Calculated properties

Task: estimate the r2SCAN result for a Ga atom (bonded to 4 O at 1.83 to 1.89 Å) (the higher in coupling of 2 such) in amorphous gallium-zinc oxide (2:1 Ga:Zn) (defect-free, quenched sample 3) (remark: such values missed their lab check; a learned potential made the glass).
Answer: ⁷¹Ga quadrupolar coupling constant C_Q -10.4 MHz and EFG tensor asymmetry 0.46

Task: estimate the HSE06 ΔSCF on r2SCAN+rVV10 geometries result for a C atom (in C8H18N2Ni; bonded to 2 N and C) of the adsorbed product of the step Si-H* + Ni(iPr-amd)2 → Si-Ni(iPr-amd)* + HiPr-amd (iPr-amd = N,N'-diisopropylacetamidinato) on dimerized Si(100) (2×1) with a monolayer of H, one on each dimer atom (coverage 0.85 per nm²) (remark: not checked against measurements; the product may have lower forms; less sure, as electrons probably drifted into a level that the hole pulls down).
Answer: C 1s BE shift from C with 4 bonded H neighbors in CH4 vapor 0.55 eV